Calculated properties

With HSE06+D3(BJ), we obtain for S_O near the interface of monolayer WS$_2$ capped with amorphous HfO$_2$ (3-coordinated site (all Hf) in amorphous HfO$_2$, 1.3 Å away from interface 1) (remark: one site in one model) a net spin moment (charge state +1) of 1 μB, a length of the S atom's shortest bond, to Hf (charge state +1) of 2.572 Å, an intrinsic atomic orbital (IAO) charge of the S atom (charge state +1) of -0.37 e and a largest Hirshfeld spin of one atom, on S (charge state +1) of 0.57 μB. Calculations on the reaction S-H* + WF6 → S-WF5* + HF (first ligand exchange) on SH/H-terminated Ge(100)-(2×1), one of each per dimer, with all SH groups on the same side of the dimer row (slab model with a 1.28 nm² lateral cell) with r2SCAN+rVV10 yield a length of the new W-S bond in the product of 2.28 Å. With optB86b-vdW, we obtain for an antiparallel ZnBr$_2$/ZrS$_2$ heterobilayer (CdI$_2$-type ZnBr$_2$ on top) in AbC AcB stacking (stacking listed bottom to top, anions in uppercase, layers strained to a common in-plane lattice constant) (remark: not checked against measurements) a calculated band gap of 1.21 eV. With r²SCAN, we obtain for a Ga atom (bonded to 4 O; 3.80 Å from the defect) at an O vacancy holding two H (charge 0; as two H on metals; the missing O was bonded to 3 Ga; nearest metals Ga at 1.6 Å, Ga at 2.0 Å, Ga at 2.1 Å, Ga at 3.0 Å and Ga at 3.6 Å) in amorphous form of Ga$_2$O$_3$ (remark: not checked against measurements; a learned potential made the glass; with the core hole its sign may differ) an initial-state Ga 1s binding-energy shift (relative to its element's mean in the defect-free film) of -0.07 eV and an initial-state Ga 1s binding-energy shift (relative to the same atom without the defect) of 0.03 eV. With TASK, we obtain for an O vacancy with added N near the interface of amorphous HfO2 on amorphous In2O3 (1.3 Å into the amorphous In2O3 from interface 1) (remark: one site in one model; shallow levels aren't counted; the passivant doesn't stay bonded at the defect; the defect moves or rebonds away from this site; includes a wider rearrangement of the stack; a more oxidized form may be more stable) a stable charge with the Fermi level at the VBM of amorphous In2O3 of 5 e. Calculations on wz-GaN:Mg,Zr with 8.33% Mg and 8.33% Zr as percentages of all cation sites (uniform switching path through layered-hexagonal, (0001) film, ε$_{biax}$ = -2%, one quasirandom Ga$_{40}$Mg$_4$Zr$_4$N$_{48}$ cell) with r2SCAN+rVV10 yield a mean travel of the anions relative to the cations of 1.322 Å and an effective charge of an anion over its travel of -2.92 e. With LAK on r2SCAN geometries, we obtain for a Ga atom (bonded to 3 O and 1 H; to 4 O without the defect; 1.69 Å from the defect) at an O vacancy holding two H (charge +2; as one H on metal and a hydroxyl; the missing O was bonded to 2 Ga; nearest metals Ga at 1.8 Å, Ga at 2.0 Å, Ga at 2.7 Å, In at 3.3 Å and In at 3.5 Å) in amorphous In-Ga mixed oxide with a molar In-to-Ga ratio of 1:2 (remark: such values missed their lab check; a learned potential made the glass) a quadrupole coupling C_Q of ⁷¹Ga of -25.9 MHz. Calculations on gaseous CoH(iPr-amd) (name: (N,N'-diisopropylacetamidinato)hydridocobalt) with G0W0@ωB97X-D3(BJ)//ωB97X-D3(BJ) (remark: not checked against measurements) yield a binding energy of occupied level 25 (counted from the highest, with levels of like energy grouped) of 13.7 eV, a binding energy of occupied level 26 (counted from the highest, with levels of like energy grouped) of 13.8 eV, a binding energy of occupied level 27 (counted from the highest, with levels of like energy grouped) of 14.0 eV, a binding energy of occupied level 28 (counted from the highest, with levels of like energy grouped) of 14.3 eV, a binding energy of occupied level 29 (counted from the highest, with levels of like energy grouped) of 14.4 eV and a binding energy of occupied level 30 (counted from the highest, with levels of like energy grouped) of 14.7 eV.